Formula & Case & Method & Shortest bond from adsorbate C to surface Mo [Å] & Shortest bond from adsorbate H to surface Mo [Å] & Shortest bond from adsorbate O to surface Mo [Å] & Longest C-H bond length within the adsorbate [Å] & C-O bond length within the adsorbate [Å] & O-H bond length within the adsorbate [Å] \\
\hline
CH2OH adsorbed on Mo(110) precovered with 6.2 Br per nm² & 1.12 nm² cell & rev-vdW-DF2 & 2.30 & 2.12 & 2.31 & 1.13 & 1.47 & 0.98 \\